According to r²SCAN+rVV10, PH3 adsorbed on zinc-blende ZnS(110), with one H2S for each top Zn, a third of them split into SH and H (coverage 0.82 per nm², intact) has a smallest interatomic distance between non-bonded adsorbate P and surface S atoms of 3.54 Å and a largest-magnitude change in P-H bond length on adsorption (signed) of -0.006 Å.